Calculated properties

InAgS$_2$ in P3m1, fixed AgInSe$_2$ cell by PET-OMAD-S (machine-learned potential) → lowest optical phonon at the zone centre (negative if imaginary) 42.89 cm⁻¹
Co2Hf3Ge4 in C2/m by GGA-PBEsol → lowest optical phonon at the zone centre (negative if imaginary) 54.70 cm⁻¹
AlRh$_2$Fe in P4/mmm by PET-OMat-S (machine-learned potential) → lowest optical phonon at the zone centre (negative if imaginary) 137.3 cm⁻¹
Ti$_2$Sr$_2$Sb$_2$OF$_2$ in I4/mmm, (001)-plane biaxial strain: +1.5% by PET-OMat-S (machine-learned potential) → lowest optical phonon at the zone centre (negative if imaginary) 58.98 cm⁻¹
Al$_3$HgIr$_4$ in P4/mmm by MACE-MPA-0 (machine-learned potential) (remark: doubtful: it relaxed to a cell whose proportions differ from the given one's by over 8%) → lowest optical phonon at the zone centre (negative if imaginary) 74.37 cm⁻¹
CuNi$_6$Os in P4/mmm by GGA-PBEsol → lowest optical phonon at the zone centre (negative if imaginary) 136.2 cm⁻¹
GeC in P3m1, at 10 GPa by GGA-PBEsol → lowest optical phonon at the zone centre (negative if imaginary) 101.4 cm⁻¹
Fe5Pt4Ni in P4/mmm by EAM (force field) → lowest optical phonon at the zone centre (negative if imaginary) 43.98 cm⁻¹